{"formula": "cubic FeMoHf2", "sg": "Fm-3m", "xc": "HSEsol", "remark": "doubtful", "average band velocity magnitude at E_F [10⁵ m/s]": 3.534}
{"formula": "IrCu3", "sg": "Pmm2", "xc": "optB88-vdW", "remark": "doubtful", "average band velocity magnitude at E_F [10⁵ m/s]": 3.851}